According to HSE06, a Si substitutional on Zr neighboring an O vacancy defect in monoclinic ZrO2 (P21/c) (charge -1, spin 1/2, on the O site with 3 Zr at a mean 2.09 Å, about C1 symmetry, nucleus: O with 3 Zr at 2.06 to 2.12 Å, 2.89 Å from the atom with the most spin) has an isotropic hyperfine interaction with the oxygen-17 nucleus of -31.7 MHz, an A_dip(¹⁷O) (A∥ = A_iso + 2A_dip) of -3.22 MHz, a C_Q(¹⁷O) of 1.02 MHz, a η_Q of 0.43, a net unpaired spin inside the atomic Voronoi polyhedron of 0.039 electrons and a s-projected spin magnetization within the atom's PAW sphere of 0.004 electrons.
According to HSE06, N on O's site next to N on O's site in HfO2 (Pca21) (charge -1, spin 1/2, on the O site with 3 Hf at a mean 2.10 Å and the O site with 4 Hf at a mean 2.18 Å, about C1 symmetry, nucleus: O with 3 Hf at 2.02 to 2.16 Å, 2.71 Å from the atom with the most spin) (remark: this charge is never the stable one; the electron may be partly the host's own) has an isotropic hyperfine interaction with the oxygen-17 nucleus of -9.23 MHz, an A_dip(¹⁷O) (A∥ = A_iso + 2A_dip) of -5.25 MHz, a C_Q(¹⁷O) of 1.88 MHz, a η_Q of 0.49, a net unpaired spin inside the atomic Voronoi polyhedron of 0.029 electrons and a s-projected spin magnetization within the atom's PAW sphere of 0.001 electrons.
According to r2SCAN on HSE06 geometries, Si on Hf's site next to Sr on Hf's site in HfZrO4 (Pc) (polar orthorhombic phase, Hf and Zr in alternate (001) planes, charge -1, spin 1/2, about C1 symmetry, nucleus: O with 1 O at 2.07 Å, 1 Hf at 2.14 Å and 2 Zr at 2.15 to 2.27 Å, with the most spin) (remark: this charge is never the stable one; in a test radical the isotropic part was over 25% off the all-electron value) has an isotropic hyperfine interaction with the oxygen-17 nucleus of -108 MHz and an A_dip(¹⁷O) (A∥ = A_iso + 2A_dip) of -90.4 MHz.
According to PBEsol on HSE06 geometries, Na on Al's site in alpha-Al2O3 (R-3c) (charge -1, spin 1/2, about C1 symmetry, nucleus: O with 3 Al at 1.87 to 1.96 Å and 1 Na at 2.10 Å, with the most spin) has an isotropic hyperfine interaction with the oxygen-17 nucleus of -26.4 MHz, an A_dip(¹⁷O) (A∥ = A_iso + 2A_dip) of -76.0 MHz, a C_Q(¹⁷O) of -6.72 MHz and a net unpaired spin inside the atomic Voronoi polyhedron of 0.476 electrons.
At the HSE06 level, a S substitutional on O neighboring interstitial O in quartz (SiO2) (P3221) (charge -1, spin 1/2, about C1 symmetry, nucleus: O with 2 Si at 1.62 Å, 2.77 Å from the atom with the most spin) (remark: this charge is never the stable one) shows an isotropic hyperfine interaction with the oxygen-17 nucleus of -8.60 MHz, an A_dip(¹⁷O) (A∥ = A_iso + 2A_dip) of -2.95 MHz, a C_Q(¹⁷O) of -5.89 MHz, a η_Q of 0.23, a net unpaired spin inside the atomic Voronoi polyhedron of 0.022 electrons and a s-projected spin magnetization within the atom's PAW sphere of 0.001 electrons.